Computed values

| Formula | Space group | Case | Method | Remark | Result |
|---|---|---|---|---|---|
| thermal ALD of NiSi2 on Si-terminated NiSi2(111) from Ni(CH2CHCH2)Cp, then SiHCl3, then H2 | - | doses: 10 Pa for 2 s then 100 Pa for 10 s then 100 Pa for 10 s, with 5 s purges | a mean-field microkinetic model on optB88-vdW//rev-vdW-DF2 (worse than guessing on published processes) | this model missed its lab check; growth from the precursor alone may be false; the model has no sink for the precursor's carbon, so any that stays limits growth; saturation is unsure, as dense layers rebuild the surface; no growth of NiSi2; that may be false, as this functional puts deposition too far uphill | net areal density of Ni atoms added per cycle at 100 °C 0.0062 atoms/nm²; net areal density of Si atoms added per cycle at 100 °C 0.00 atoms/nm² |
| ZrN (zirconium mononitride) | Fm-3m, No. 225 | vacancy-mediated Mg diffusion, replacing zirconium, with a zirconium-site vacancy as its partner | r2SCAN | this method missed its lab check | extrinsic diffusion activation energy (fixed vacancy concentration) 4.09 eV |
| vitreous LaAlO3 | - | one Ne atom, at one cell's bottleneck, in a ring of 1 Al, 3 La and 4 O atoms, centred 1.68 Å from the nearest atom of the undisturbed glass, closest contact Ne to O 2.40 Å | r2SCAN+rVV10 | not checked against measurements; a learned potential made the glass; bonds of the glass change; a structure isn't fully relaxed; a lower site may be missing | migration barrier from the lowest-energy site to the highest saddle point on the most favorable path through the glass 1.27 eV |
| PbZrO3 | Pbam | Sn on Pb's site, on the 4g site with 4 O neighbours at a mean 2.50 Å | DD-RSH-CAM | - | transition level ε(0/4-) measured from the VBM 3.97 eV; transition level ε(0/4-) measured down from the CBM 0.45 eV |